With r2SCAN, we obtain for Sc<sub>4</sub>C<sub>3</sub> (space group R-3m) a formation energy per atom of -0.52 eV atom⁻¹.
With r2SCAN+rVV10, we obtain for InSbTe2 (space group R-3m) a formation energy per atom of -0.20 eV atom⁻¹.
Calculations on BaCaPd<sub>2</sub>O<sub>5</sub> (space group P2<sub>1</sub>) with r2SCAN yield a formation energy per atom of -1.72 eV atom⁻¹.
With r2SCAN, we obtain for Nb<sub>2</sub>NiAl<sub>3</sub> (space group P6<sub>3</sub>/mmc) a formation energy per atom of -0.58 eV atom⁻¹.
With r2SCAN+rVV10, we obtain for HfFe<sub>3</sub>Ag<sub>2</sub>As<sub>4</sub> (space group P2<sub>1</sub>/m) a formation energy per atom of -0.18 eV atom⁻¹.
With r2SCAN, we obtain for Nb<sub>6</sub>Mn<sub>6</sub>Ge<sub>3</sub>SiBAs (space group P3) a formation energy per atom of -0.49 eV atom⁻¹.
Calculations on NbGe<sub>3</sub> (space group P222<sub>1</sub>) with r2SCAN yield a formation energy per atom of -0.14 eV atom⁻¹.
With r2SCAN+rVV10, we obtain for NiBBi (space group P-1) a formation energy per atom of -0.09 eV atom⁻¹.
With r2SCAN, we obtain for Sr<sub>5</sub>C<sub>2</sub>Te (space group Cm) a formation energy per atom of -0.43 eV atom⁻¹.
With r2SCAN+rVV10, we obtain for Ta<sub>3</sub>Al<sub>3</sub>Bi<sub>4</sub> (space group Cm) a formation energy per atom of -0.10 eV atom⁻¹.
With r2SCAN+rVV10, we obtain for Au<sub>2</sub>IrWSe<sub>6</sub> (space group P2<sub>1</sub>/m) a formation energy per atom of -0.26 eV atom⁻¹.
Calculations on SrTh<sub>2</sub>H<sub>6</sub> (space group P-3m1) with r2SCAN yield a formation energy per atom of -0.59 eV atom⁻¹.